First-principles data

Br trapped at a vacancy in Mo (Im-3m) (vacancies in equilibrium, under 1 bar each of HBr and H2, if no compound forms) was studied in r²SCAN+rVV10 on rescaled r²SCAN geometries (remark: not checked against measurements), where its log10 of the equilibrium concentration of dissolved Br in atoms per host atom at 100 °C equals -56.1, its log10 of the equilibrium concentration of dissolved Br in atoms per host atom at 400 °C equals -33.0 and its log10 of the equilibrium concentration of dissolved Br in atoms per host atom at 800 °C equals -22.2.
Within r²SCAN, Br trapped at a vacancy in W (Im-3m) (equilibrium vacancies, 1 bar HBr + 1 bar H<sub>2</sub>, compound formation excluded) (remark: not checked against measurements) is found to have a log10 of the equilibrium concentration of dissolved Br in atoms per host atom at 100 °C of -78.8, a log10 of the equilibrium concentration of dissolved Br in atoms per host atom at 400 °C of -45.5 and a log10 of the equilibrium concentration of dissolved Br in atoms per host atom at 800 °C of -30.0.
A Br interstitial defect in NiAl (Pm-3m) (p(HBr) = p(H<sub>2</sub>) = 1 bar, assuming no compound formation) was studied in r²SCAN (remark: not checked against measurements; the small cell strains the interstitial, raising its energy), where its log10 of the equilibrium concentration of dissolved Br in atoms per host atom at 100 °C equals -118.2, its log10 of the equilibrium concentration of dissolved Br in atoms per host atom at 400 °C equals -67.6 and its log10 of the equilibrium concentration of dissolved Br in atoms per host atom at 800 °C equals -44.1.
A Br interstitial defect in Ir (Fm-3m) (P_Br<sub>2</sub> = 1 bar, solid solution only, compounds not considered) was studied in RPBE on rescaled r²SCAN geometries (remark: not checked against measurements; the small cell strains the interstitial, raising its energy), where its log10 of the equilibrium concentration of dissolved Br in atoms per host atom at 100 °C equals -150.9, its log10 of the equilibrium concentration of dissolved Br in atoms per host atom at 400 °C equals -86.0 and its log10 of the equilibrium concentration of dissolved Br in atoms per host atom at 800 °C equals -55.9.